Calculated properties

BaAg₂Al₂ intermetallic (P4/nmm), neutral aluminum-on-silver antisite defect (5-fold site), 30-atom host supercell by vdW-DF-C09 → electronic DOS in a window of about ±0.4 eV centered on the Fermi energy 0.553 states/eV per atom